Calculated properties

Compound  Symmetry  Functional  Volume [Å³/atom]
scandium arsenide Sc2As  P4/nmm  r²SCAN+rVV10  20